Computed values

rVV10 run on Br₆Na₂Th in P3̄1m finished: formation energy = -1.94 eV per atom
PBEsol run on Ge₅Si₃ in P4̄3m finished: formation energy = 0.01 eV per atom
vdW-DF2 run on As₄GeK₃RbSn in P1 finished: formation energy = -0.45 eV per atom
HSE06 run on CTiW in Pmn2₁ (remark: doubtful: it includes the strain energy of another functional's geometry) finished: formation energy = -0.56 eV per atom
HSE06 run on Sr2CdP2 in Cmc21 finished: formation energy = -1.02 eV per atom
HSE06 run on AsCdMgSb₃Si₂ in P1 finished: formation energy = -0.11 eV per atom
rMS-RPBEl run on NiY₂Zn in P4/mmm finished: formation energy = -0.36 eV per atom
PBEsol run on In2Al2P3N in Pmm2 finished: formation energy = -0.32 eV per atom
PBEsol run on Ge₄IrNi in P4/mmm finished: formation energy = -0.25 eV per atom
PET-OMat-S (machine-learned potential) run on GeSi₇ in P4̄3m finished: formation energy = 0.01 eV per atom
PBEsol run on PtAuAg2 in R3m finished: formation energy = -0.02 eV per atom
HSE06 run on Hg₂Mn₂SeTe₃ in P3m1 (remark: not the ground state) finished: formation energy = -0.49 eV per atom